Relaxed structures from a DFT study of these cases:
- an N dangling bond (backed by three Ga) with Se in place of the N near the interface of SiO2 on the polar faces of GaN
- an N dangling bond (backed by three Ga) near the interface of SiO2 on the polar faces of GaN

They can include metastable forms and reference structures, such as a clean host or a free molecule. Learned potentials proposed many of the starting structures, and made any amorphous part.

A periodic cell (Ga79H5N74O73SeSi33), relaxed in HSE06:
265
Lattice="11.4786 0 0 -0.4415 11.4701 0 0.483 -0.349 25.1699" pbc="T T T"
Se 7.222 1.97 0.314
N 2.308 8.859 0.446
N 8.483 7.187 0.518
N 4.585 11.088 0.588
N 9.452 4.23 0.718
N 0.145 6.52 0.741
N 5.424 8.037 0.69
N 6.247 4.956 0.766
N 3.224 5.77 0.765
N 10.727 9.58 0.837
N 7.736 10.332 0.817
N 1.935 0.473 0.857
N 10.389 1.198 0.919
N 1.023 3.493 0.873
N 4.084 2.76 0.984
Ga 4.065 9.345 1.216
Ga 8.033 5.431 1.278
Ga 1.891 7.097 1.294
Ga 10.265 7.754 1.265
Ga 7.226 8.53 1.311
Ga 1.046 10.109 1.319
Ga 6.731 -0.014 1.419
Ga 3.757 0.899 1.354
Ga 11.166 4.788 1.387
Ga 5.003 6.254 1.392
Ga 0.626 1.715 1.512
Ga 9.14 2.493 1.503
Ga 2.756 4.034 1.469
Ga 9.463 10.908 1.477
Ga 5.806 3.31 1.584
N 4.102 9.332 3.225
N 3.7 0.907 3.34
N 11.166 4.746 3.343
N 8.075 5.505 3.274
N 4.996 6.279 3.335
N 1.909 7.068 3.274
N 10.262 7.792 3.255
N 7.204 8.547 3.274
N 1.036 10.087 3.285
N 6.764 0.122 3.352
N 0.608 1.694 3.434
N 8.988 2.458 3.423
N 2.777 3.999 3.397
N 9.428 10.861 3.409
N 5.869 3.22 3.475
Ga 0.133 6.545 3.922
Ga 8.519 7.275 3.943
Ga 5.427 8.071 3.931
Ga 2.36 8.835 3.943
Ga 10.755 9.557 3.945
Ga 1.932 0.389 3.972
Ga 10.318 1.171 4.039
Ga 7.207 1.917 3.987
Ga 4.084 2.692 4.026
Ga 1.011 3.491 4.017
Ga 9.395 4.269 3.99
Ga 6.331 5.029 4.004
Ga 3.227 5.793 3.967
Ga 7.659 10.318 3.977
Ga 4.549 11.089 3.973
N 1.908 0.389 5.925
N 7.187 1.924 5.931
N 1.007 3.472 5.944
N 9.383 4.257 5.933
N 6.316 5.016 5.944
N 3.239 5.775 5.91
N 0.137 6.534 5.891
N 8.515 7.287 5.906
N 5.437 8.063 5.903
N 2.362 8.84 5.903
N 10.759 9.567 5.9
N 7.649 10.33 5.928
N 4.557 11.099 5.931
N 10.302 1.168 5.98
N 4.085 2.702 5.969
Ga 8.95 2.458 6.536
Ga 11.16 4.743 6.544
Ga 1.916 7.05 6.514
Ga 10.28 7.802 6.541
Ga 6.769 0.139 6.564
Ga 3.662 0.9 6.564
Ga 0.609 1.68 6.575
Ga 5.872 3.224 6.554
Ga 2.76 4.006 6.567
Ga 8.065 5.522 6.603
Ga 4.994 6.284 6.58
Ga 7.199 8.556 6.575
Ga 4.123 9.32 6.58
Ga 1.025 10.09 6.579
Ga 9.427 10.825 6.551
N 1.935 7.05 8.44
N 6.774 0.142 8.52
N 3.651 0.903 8.511
N 0.617 1.671 8.529
N 8.93 2.456 8.463
N 5.855 3.231 8.501
N 2.727 4.015 8.504
N 11.15 4.719 8.484
N 4.997 6.277 8.54
N 10.271 7.802 8.494
N 7.206 8.56 8.537
N 9.443 10.813 8.497
N 8.041 5.513 8.563
N 4.136 9.318 8.552
N 1.024 10.096 8.554
Ga 10.277 1.176 9.013
Ga 0.166 6.525 9.006
Ga 7.173 1.951 9.127
Ga 4.06 2.732 9.059
Ga 9.38 4.222 9.129
Ga 2.341 8.8 9.143
Ga 4.556 11.136 9.123
Ga 1.916 0.398 9.232
Ga 0.985 3.463 9.191
Ga 6.271 4.987 9.239
Ga 3.222 5.777 9.179
Ga 8.52 7.288 9.2
Ga 5.47 8.029 9.207
Ga 10.756 9.546 9.209
Ga 7.682 10.345 9.165
N 10.24 1.186 10.888
N 3.993 2.761 10.941
N 0.225 6.524 10.87
N 7.13 1.958 11.074
N 9.361 4.206 11.065
N 3.231 5.769 11.1
N 2.38 8.804 11.09
N 7.747 10.371 11.11
N 4.54 11.153 11.101
N 0.901 3.432 11.209
N 6.219 4.957 11.25
N 8.515 7.272 11.175
N 5.489 8.054 11.223
N 10.795 9.488 11.243
N 1.935 0.408 11.286
Ga 4.135 9.344 11.466
Ga 11.107 4.845 11.604
Ga 6.804 0.162 11.691
Ga 3.754 1.05 11.733
Ga 0.44 1.576 11.696
Ga 8.927 2.416 11.657
Ga 5.723 3.12 11.715
Ga 10.352 7.598 11.668
Ga 9.544 10.91 11.671
Ga 2.723 4 11.782
Ga 8.023 5.45 11.763
Ga 1.899 7.003 11.78
Ga 7.275 8.622 11.877
Ga 1.098 10.034 11.915
Ga 4.917 6.27 11.957
O 10.623 6.04 13.055
O 10.956 0.328 13.175
O 4.87 2.04 13.194
H 2.739 3.927 13.31
H 1.674 6.932 13.292
O 6.642 -0.162 13.428
O 8.943 1.986 13.416
O 8.182 5.296 13.55
O 7.4 8.946 13.667
O 1.459 9.749 13.658
O 4.783 6.385 13.78
Si 9.82 0.924 14.24
Si 9.598 5.571 14.239
Si 7.068 10.361 14.386
O 8.492 11.121 14.728
Si 4.938 2.407 14.8
O 6.039 3.614 14.873
O 3.134 8.055 14.926
Si 2.365 9.474 14.943
O 10.133 4.242 14.96
O 3.533 10.611 14.952
Si 3.912 6.653 15.112
O 3.488 2.893 15.317
O 2.802 5.462 15.287
O 9.601 6.812 15.276
O 10.574 1.671 15.456
O 5.401 1.177 15.724
O 0.964 3.485 15.67
O 6.095 10.235 15.688
Si 10.878 3.193 15.929
Si 2.474 4.008 15.909
O 7.348 5.811 16.023
Si 4.725 11.058 15.96
Si 6.758 4.287 16.163
O 1.499 9.556 16.289
Si 8.493 6.913 16.435
O 4.761 6.745 16.53
O 7.887 3.272 16.697
O 8.151 8.485 16.663
O 10.459 9.826 16.836
O 5.607 4.411 17.298
O 10.331 3.329 17.463
O 2.606 4.116 17.489
Si 0.452 9.55 17.488
Si 8.987 9.616 17.483
O 4.231 10.774 17.47
O 8.077 10.939 17.672
Si 5.248 5.901 17.848
O 9.09 6.43 17.855
Si 8.803 3.174 18.038
O 0.496 8.119 18.264
O 0.852 10.743 18.52
O 6.579 6.395 18.676
O 8.556 1.787 18.806
Si 2.723 4.843 18.904
O 4.044 5.787 18.914
Si 4.855 -0.205 19
Si 7.982 0.29 18.978
Si 8.111 5.934 19.049
O 9.352 9.172 19.002
O 6.393 0.259 19.135
O 8.336 4.328 19.085
O 3.951 1.121 19.24
O 1.437 5.776 19.198
Si 0.962 7.276 19.569
O 2.865 3.616 19.92
Si 1.154 -0.18 20.041
O 4.006 10.02 19.978
O 1.585 1.368 20.215
Si 3.066 2.054 20.237
O 2.233 8.034 20.21
O 8.121 11.055 20.32
O 8.574 6.592 20.438
Si 9.396 10.075 20.352
O 10.666 11.056 20.493
O 11.202 7.126 20.621
Si 2.849 9.354 20.914
O 1.668 10.45 21.031
Si 9.741 7.337 21.276
O 9.434 8.919 21.465
O 3.853 2.119 21.633
O 5.294 0.009 22.325
O 3.24 8.894 22.429
Si 4.809 1.475 22.74
O 9.645 6.712 22.786
O 6.051 2.308 23.322
O 5.733 8.92 23.38
O 1.13 7.679 23.525
O 9.931 2.287 23.554
O 4.929 4.48 23.599
O 11.086 4.662 23.551
O 2.344 5.052 23.605
O 7.389 11.074 23.598
O 1.168 1.183 23.748
O 8.406 4.437 23.699
O 6.976 6.535 23.666
Ga 5.628 10.665 23.716
O 4.274 6.919 23.833
O 8.372 8.572 23.849
Si 2.324 8.705 23.773
Ga 0.796 5.936 23.949
Si 8.544 6.982 23.938
O 1.732 10.221 23.873
O 9.948 10.65 23.872
O 3.746 1.081 23.973
Ga 6.628 3.987 23.955
Ga 10.9 0.899 24.107
Si 9.856 3.795 24.057
Si 3.784 5.397 24.144
Si 5.749 7.543 24.092
Si 8.479 10.115 24.203
Si 2.372 0.297 24.269
H 1.522 3.097 25.021
H 11.155 9.346 24.991
H 4.627 2.439 25.139

A periodic cell (Ga79H5N74O73SeSi33, charge +2), relaxed in HSE06:
265
Lattice="11.4786 0 0 -0.4415 11.4701 0 0.483 -0.349 25.1699" pbc="T T T"
Se 7.262 1.793 0.036
N 2.291 8.86 0.444
N 8.458 7.234 0.494
N 9.389 4.19 0.647
N 6.255 4.887 0.692
N 3.237 5.765 0.692
N 0.119 6.502 0.69
N 5.418 8.034 0.701
N 4.555 11.081 0.651
N 1.929 0.452 0.837
N 0.995 3.482 0.825
N 10.704 9.573 0.816
N 10.435 1.163 0.862
N 4.029 2.719 0.899
N 7.722 10.361 0.884
Ga 8.027 5.442 1.245
Ga 11.136 4.776 1.346
Ga 1.871 7.076 1.267
Ga 10.26 7.747 1.26
Ga 4.03 9.307 1.27
Ga 1.024 10.091 1.329
Ga 3.708 0.879 1.401
Ga 9.222 2.452 1.439
Ga 2.717 4.045 1.412
Ga 4.99 6.246 1.37
Ga 7.211 8.525 1.358
Ga 0.649 1.705 1.509
Ga 9.491 10.902 1.516
Ga 6.244 11.432 1.524
Ga 5.641 3.37 1.562
N 8.061 5.496 3.224
N 1.898 7.045 3.239
N 10.252 7.778 3.236
N 4.087 9.313 3.239
N 3.679 0.892 3.345
N 8.953 2.428 3.33
N 2.772 3.982 3.339
N 11.145 4.723 3.293
N 4.993 6.253 3.298
N 7.191 8.539 3.288
N 1.021 10.072 3.28
N 6.74 0.11 3.392
N 0.594 1.681 3.414
N 5.862 3.184 3.396
N 9.421 10.85 3.416
Ga 0.12 6.523 3.912
Ga 8.515 7.259 3.948
Ga 1.905 0.369 3.995
Ga 10.307 1.162 4.043
Ga 7.197 1.903 4.001
Ga 4.057 2.675 4.032
Ga 1.001 3.482 4.002
Ga 9.378 4.251 3.958
Ga 6.33 5.016 3.991
Ga 3.216 5.774 3.955
Ga 5.415 8.046 3.951
Ga 2.336 8.809 3.954
Ga 10.748 9.535 3.965
Ga 7.657 10.3 4.013
Ga 4.515 11.068 4.018
N 1.894 0.375 5.926
N 7.175 1.915 5.916
N 1 3.46 5.917
N 9.37 4.235 5.889
N 6.306 4.993 5.912
N 3.23 5.758 5.886
N 0.126 6.515 5.867
N 8.505 7.268 5.893
N 5.426 8.043 5.899
N 2.348 8.822 5.897
N 10.747 9.552 5.9
N 7.638 10.317 5.937
N 4.541 11.083 5.944
N 10.286 1.162 5.963
N 4.078 2.69 5.951
Ga 8.939 2.448 6.547
Ga 11.148 4.726 6.537
Ga 1.905 7.03 6.517
Ga 10.271 7.784 6.55
Ga 6.757 0.127 6.584
Ga 3.646 0.888 6.585
Ga 0.597 1.672 6.584
Ga 5.86 3.211 6.57
Ga 2.748 3.995 6.573
Ga 8.057 5.501 6.601
Ga 4.983 6.263 6.587
Ga 7.189 8.536 6.59
Ga 4.109 9.298 6.6
Ga 1.014 10.073 6.599
Ga 9.421 10.813 6.568
N 1.928 7.034 8.432
N 6.765 0.131 8.522
N 3.642 0.893 8.515
N 0.607 1.659 8.523
N 8.92 2.444 8.458
N 5.845 3.218 8.498
N 2.717 3.999 8.497
N 11.139 4.703 8.466
N 8.033 5.497 8.547
N 4.991 6.26 8.533
N 10.263 7.788 8.488
N 7.198 8.545 8.536
N 9.437 10.801 8.498
N 4.128 9.304 8.553
N 1.016 10.082 8.557
Ga 10.269 1.164 9.026
Ga 0.158 6.508 9.009
Ga 7.165 1.939 9.145
Ga 4.05 2.72 9.078
Ga 9.373 4.21 9.138
Ga 4.546 11.122 9.142
Ga 0.973 3.449 9.203
Ga 3.214 5.762 9.189
Ga 8.514 7.271 9.209
Ga 5.462 8.014 9.221
Ga 2.333 8.783 9.158
Ga 10.748 9.53 9.226
Ga 7.676 10.331 9.177
Ga 1.906 0.387 9.25
Ga 6.266 4.973 9.252
N 10.232 1.175 10.893
N 0.221 6.51 10.867
N 3.988 2.75 10.952
N 7.124 1.948 11.081
N 9.356 4.197 11.065
N 3.227 5.755 11.103
N 2.375 8.79 11.095
N 7.742 10.36 11.113
N 4.534 11.141 11.112
N 0.894 3.418 11.21
N 8.509 7.259 11.173
N 5.484 8.042 11.225
N 10.789 9.475 11.25
N 1.93 0.398 11.287
N 6.218 4.944 11.25
Ga 4.129 9.331 11.488
Ga 11.102 4.835 11.612
Ga 6.802 0.151 11.704
Ga 0.43 1.56 11.72
Ga 8.922 2.407 11.669
Ga 5.718 3.109 11.737
Ga 10.348 7.58 11.683
Ga 9.539 10.9 11.684
Ga 3.75 1.042 11.752
Ga 2.714 3.988 11.797
Ga 8.019 5.44 11.777
Ga 1.892 6.988 11.789
Ga 7.272 8.61 11.887
Ga 1.095 10.024 11.928
Ga 4.914 6.256 11.965
O 10.619 6.041 13.051
O 10.97 0.337 13.174
O 4.872 2.046 13.209
H 2.721 3.915 13.324
H 1.665 6.918 13.299
O 6.652 -0.168 13.44
O 8.949 1.983 13.425
O 8.188 5.292 13.561
O 7.413 8.94 13.671
O 1.476 9.753 13.665
O 4.8 6.367 13.782
Si 9.605 5.568 14.249
Si 9.833 0.927 14.251
Si 7.085 10.355 14.396
O 8.514 11.113 14.727
Si 4.952 2.413 14.82
O 6.057 3.616 14.889
O 3.159 8.053 14.906
Si 2.388 9.47 14.946
O 10.155 4.24 14.956
O 3.554 10.608 14.958
Si 3.936 6.653 15.118
O 3.507 2.901 15.349
O 2.825 5.467 15.312
O 9.622 6.812 15.281
O 10.59 1.674 15.462
O 5.419 1.177 15.734
O 0.985 3.49 15.691
O 6.118 10.235 15.702
Si 10.898 3.197 15.936
Si 2.491 4.016 15.936
O 7.377 5.815 16.043
Si 4.746 11.058 15.963
Si 6.777 4.292 16.177
O 1.533 9.539 16.302
Si 8.52 6.922 16.445
O 4.793 6.764 16.53
O 7.902 3.275 16.717
O 8.18 8.496 16.666
O 10.496 9.827 16.858
O 5.627 4.428 17.314
O 10.352 3.339 17.471
O 2.611 4.131 17.523
Si 0.491 9.558 17.501
Si 9.015 9.624 17.487
O 4.251 10.775 17.479
O 8.113 10.952 17.687
Si 5.282 5.925 17.85
O 9.122 6.454 17.872
Si 8.827 3.189 18.05
O 0.553 8.151 18.324
O 0.896 10.764 18.522
O 6.611 6.415 18.691
O 8.584 1.805 18.831
Si 2.765 4.875 18.924
O 4.078 5.825 18.919
Si 4.884 -0.18 18.991
Si 8.01 0.31 18.982
O 9.371 9.18 19.013
O 6.419 0.28 19.144
O 8.367 4.345 19.101
Si 8.14 5.95 19.058
O 3.982 1.151 19.238
O 1.489 5.808 19.265
Si 1.007 7.303 19.623
Si 1.172 -0.138 20.026
O 2.937 3.654 19.956
O 4.029 10.072 20.014
O 1.592 1.416 20.184
Si 3.079 2.08 20.209
O 2.254 8.07 20.322
Si 9.42 10.099 20.344
O 8.14 11.075 20.339
O 8.605 6.6 20.462
O 10.689 11.085 20.49
O 11.237 7.143 20.67
Si 2.866 9.425 20.941
O 1.69 10.527 21.055
Si 9.765 7.375 21.272
O 9.459 8.954 21.473
O 3.83 2.071 21.648
O 5.548 0.06 22.286
O 3.278 9.059 22.507
Si 4.833 1.437 22.689
O 9.655 6.81 22.83
O 5.939 2.335 23.436
O 4.973 4.631 23.438
O 9.915 2.264 23.51
O 11.066 4.649 23.505
O 1.164 7.647 23.472
O 5.841 9.048 23.488
O 8.369 4.382 23.584
O 2.359 5.071 23.554
O 1.243 1.217 23.711
O 6.997 6.637 23.655
O 4.273 7.015 23.813
Si 2.297 8.711 23.774
O 8.32 8.737 23.829
Ga 5.347 10.702 23.847
O 9.821 10.778 23.789
O 3.826 0.804 23.9
Ga 6.605 4.043 23.861
Ga 0.787 5.919 23.889
Si 8.541 7.139 23.929
O 1.559 10.168 23.908
O 7.724 -0.012 24.049
Ga 10.978 0.943 24.047
Si 9.819 3.792 23.97
Si 3.798 5.46 24.06
Si 5.754 7.609 24.101
Si 2.36 0.228 24.248
Si 8.452 10.225 24.332
H 1.498 3.069 24.974
H 11.167 9.334 24.97
H 4.619 2.379 25.055
